- LiNi₁₅Si₆Te₆ (space group #162): DFT-r2SCAN theoretical density 7.00 g/cm³, energy relative to competing phases 53 meV atom⁻¹, energy of cohesion 4.46 eV per atom, N(EF) 0.48 per eV per atom
- Sm₂O₃ (samarium oxide) (space group #12): DFT-r2SCAN theoretical density 7.74 g/cm³, energy relative to competing phases 13 meV atom⁻¹ [measured: density = 7.43 g/cm³ (monoclinic)]
- BiAlF₆ (bismuth aluminum fluoride) (space group #148): DFT-r2SCAN theoretical density 6.69 g/cm³, energy relative to competing phases 106 meV atom⁻¹, energy of cohesion 4.53 eV per atom
- GaWN₃ (gallium tungsten nitride) (space group #9): DFT-r2SCAN theoretical density 5.91 g/cm³, energy of cohesion 5.34 eV per atom
- SrGaSbO (space group R3m): r2SCAN+rVV10 theoretical density 5.24 g/cm³, energy relative to competing phases -47 meV atom⁻¹, energy of cohesion 4.33 eV per atom
- CsCl-type MgAu: DFT-r2SCAN theoretical density 10.50 g/cm³, energy relative to competing phases -52 meV atom⁻¹, energy of cohesion 3.18 eV per atom, N(EF) 0.27 per eV per atom
- Li₁₄MnN₅ (lithium manganese nitride) (space group #65): PBE0 theoretical density 1.69 g/cm³, energy relative to competing phases 12 meV atom⁻¹
- Ca3Pd2 (space group R-3): DFT-r2SCAN theoretical density 4.28 g/cm³, energy relative to competing phases -18 meV atom⁻¹, energy of cohesion 3.51 eV per atom, N(EF) 0.37 per eV per atom
- WN₂ (tungsten nitride) (space group #187): DFT-r2SCAN theoretical density 12.32 g/cm³, energy of cohesion 6.21 eV per atom [measured: WN2 (hexagonal): density = 7700 kg/m³]
- Ti₂Ir₂PtZn intermetallic (space group #12): DFT-PBEsol theoretical density 14.26 g/cm³, energy relative to competing phases 15 meV atom⁻¹, N(EF) 0.35 per eV per atom
- CoTi₂Te₄ (cobalt titanium telluride) (space group #13): DFT-r2SCAN theoretical density 6.64 g/cm³, energy relative to competing phases 83 meV atom⁻¹, energy of cohesion 3.94 eV per atom, N(EF) 0.43 per eV per atom
- UReB₄ (uranium rhenium boride) (space group #47): DFT-r2SCAN theoretical density 11.90 g/cm³, energy relative to competing phases 290 meV atom⁻¹, energy of cohesion 6.58 eV per atom, N(EF) 0.34 per eV per atom
- Nb₂₀WO₅₃ (niobium tungsten oxide) (space group #83): DFT-r2SCAN theoretical density 4.20 g/cm³, energy relative to competing phases 89 meV atom⁻¹, energy of cohesion 6.65 eV per atom
- LiAg₂₄Ca₇F₄₈ (lithium silver calcium fluoride) (space group #8): DFT-r2SCAN theoretical density 5.12 g/cm³, energy relative to competing phases 65 meV atom⁻¹, energy of cohesion 3.61 eV per atom
- NaRh₄Si₃ (sodium rhodium silicide) (space group #123): DFT-r2SCAN theoretical density 6.97 g/cm³, energy of cohesion 5.31 eV per atom, N(EF) 0.405 per eV per atom
- RbKAgSeCl (space group #129): r2SCAN+rVV10 theoretical density 3.89 g/cm³, energy relative to competing phases 44 meV atom⁻¹, energy of cohesion 3.13 eV per atom
- MgMo9Zn7Al18Ge (space group P1): OFR2 theoretical density 6.01 g/cm³, N(EF) 0.17 per eV per atom
- LiSnP (lithium tin phosphide) (space group #186): r2SCAN+rVV10 theoretical density 3.93 g/cm³, energy relative to competing phases 51 meV atom⁻¹, energy of cohesion 3.23 eV per atom
- Hg₂Cd₉ intermetallic (space group #187): r2SCAN+rVV10 theoretical density 9.70 g/cm³, energy relative to competing phases 18 meV atom⁻¹, energy of cohesion 1.21 eV per atom, N(EF) 0.24 per eV per atom
- GaAl₄Se₄S₄ (space group #216): r2SCAN+rVV10 theoretical density 4.08 g/cm³, energy of cohesion 4.10 eV per atom, N(EF) 0.51 per eV per atom
- MoCrAl₃Si (molybdenum chromium aluminum silicide) (space group #13): DFT-r2SCAN theoretical density 4.92 g/cm³, energy relative to competing phases 95 meV atom⁻¹, energy of cohesion 4.33 eV per atom, N(EF) 0.28 per eV per atom
- orthorhombic NbO(PO4) (space group Pnma): DFT-r2SCAN theoretical density 3.31 g/cm³, energy relative to competing phases -37 meV atom⁻¹, energy of cohesion 6.10 eV per atom
- NbW intermetallic (space group #221): DFT-r2SCAN theoretical density 13.69 g/cm³, energy relative to competing phases 27 meV atom⁻¹, energy of cohesion 7.22 eV per atom, N(EF) 0.58 per eV per atom
- Zr₅Tl₄C₄ (zirconium thallium carbide) (space group #164): DFT-r2SCAN theoretical density 9.13 g/cm³, energy relative to competing phases 57 meV atom⁻¹, energy of cohesion 5.82 eV per atom, N(EF) 0.28 per eV per atom